Crystal	System	Theory	Remark	Result
α-cristobalite SiO2(101) surface with 4.9 single silanol groups per nm²	N atom (in a molecule with no bond to the surface; bonded to 2 C; accepting an H bond from O) of intact adsorbed pyridine, at a coverage of 0.61/nm²	r2SCAN ΔSCF on r2SCAN+rVV10 geometries	its lab check passed, but had no case like this	E_B(N 1s) (adsorbate-free surface E_vac = 0, calibrated to one experimental line) 405.05 eV
gas-phase dissociative ionization e⁻ + AlMe(iPr) → Al(iPr)⁺ + CH3 + 2 e⁻	-	PBE0-D3(BJ)//ωB97X-D3(BJ)	not checked against measurements	0 K thermochemical threshold energy 9.05 eV
clean Si(001)-(2×1) surface	band of the rock of SbH2 bonded to Si (one mode per cell) at the reacting site after the step SbH3(g) → SbH2* + H* (at the two atoms of one dimer (bare Si and bare Si)), lateral cell size 2.4 nm²	DFT (PBEsol)	not checked against measurements; the product may have lower forms; rough, from few k-points	sum of the two in-plane components of the infrared intensity per cell 19 km/mol
dissociation of adsorbed Al(CH3)I2 into adsorbed Al(CH3)I and I on Mo(111)	-	RPBE//rev-vdW-DF2	-	reaction barrier measured from the adsorbed reactant 0.05 eV; transition-state energy referenced to the vapour-phase reactant -2.74 eV